First-principles data

| Compound | Symmetry | System | Method | Remark | Result |
|---|---|---|---|---|---|
| Ta2Mo | I4/mmm, #139 | - | derived from r2SCAN, and from the RPA on the lowest face (on RPBE's orbitals, with r2SCAN's relaxation) | - | shear modulus × atomic spacing / surface energy (RPA) 5.0 |
| Cs2Se | Pnma, #62 | - | r2SCAN+rVV10 | - | bulk elastic modulus 14 GPa |
| SrInAlSe4 | P4/nbm, #125 | - | r2SCAN+rVV10 | no self-trapped carrier was found | hole self-trapping energy 0.00 eV |
| Fe3Ni6Ga | P21/m, #11 | - | r2SCAN meta-GGA | - | average volume per atom 11 Å^3/atom |
| AlSb2Te2Cl4 | P-1 | - | HSE06 hybrid DFT | - | computed band gap 1.2 eV |
| HgCd4S5 | R3m, #160 | neutral vacancy on the S sublattice, sulfur chemical potential at its upper limit | HSE06 hybrid DFT | - | E_form 1.8 eV |
| Sr2Pt4In3 | Cmce, #64 | neutral vacancy on the Sr sublattice, strontium chemical potential at its upper limit | r2SCAN meta-GGA | - | E_form 3.0 eV |
| In12Sb3AsO28 | C2/m, #12 | - | HSE06 hybrid DFT | - | computed SOC-corrected band gap 2.37 eV; density 7.19 g/cm^3; ΔE vs. competing phases 58 meV atom⁻¹ |